{"formula": "Ta-V-Sn compound TaV₂Sn", "sg": "P4/mmm", "xc": "DFT (r2SCAN)", "unscreened Drude plasma energy [eV]": 3.12, "minimum unscreened plasma energy over polarizations [eV]": 3.01, "lowest volume plasmon energy E_p [eV]": 18.65, "α_s (opaque sample) [%]": 45, "luminous transmittance of a 10 nm thick film [%]": 17, "bandwidth of hyperbolic dispersion [eV]": 0.00}